We ran r2SCAN on TcHfSb in I4/mmm and found that its volumetric mass density is 10.85 g/cm^3, its ΔE vs. competing phases is -28 meV atom⁻¹, its cohesive energy Ec is 5.53 eV per atom and its electronic DOS g(EF) is 0.50 per eV per atom. When SnNaBr3 in P31c is calculated with r²SCAN+rVV10, the E_form is -1.2 eV per atom. When BePdS2 in P42/mmc is calculated with HSE06, the net magnetic moment μ is 0.0 μB/atom. We ran r²SCAN+rVV10, averaged at 300 K on α-NaFeO2-type HfSrN2 in R-3m and found that its direction-averaged hole mass is 0.53 mₑ.